First-principles data

RPBE run on Co (space group P6_3/mmc), C_i, ferromagnetic, most stable site, C next to 6 Co finished: lowest of the three local vibrational mode energies of C (host atoms fixed) = 77 meV, C vibrational energy ħω (middle of three modes, frozen host lattice) = 77 meV, vibrational quantum hν of C in a rigid host (stiffest of three modes) = 79 meV